DFT results

PBEsol predicts that Sr$_\text{Ca}$ in CaCo$_3$Ga$_2$ (P6/mmm, No. 191) (1-in-6 replacement) has an electronic density of states near the Fermi level (within about 0.4 eV) of 1.108 states/eV per atom, a degree of spin polarisation around E$_F$ of -53.62 %, a total spin magnetic moment of the cell of 13.06 μ_B and a max. atomic spin moment m$_s$ of 0.821 μ_B. r2SCAN predicts that ScPtGa (Pnma, No. 62) has an electronic density of states near the Fermi level (within about 0.4 eV) of 0.489 states/eV per atom. HSE06 gives neutral N$_\text{i}$ in CaLaN$_4$ (C2, No. 5) (24-atom supercell) an electronic density of states near the Fermi level (within about 0.4 eV) of 0.320 states/eV per atom. TPSS gives In$_\text{Ca}$ in CaRuO$_3$ (P6$_3$22, No. 182) (1-in-6 replacement) an electronic density of states near the Fermi level (within about 0.4 eV) of 0.549 states/eV per atom.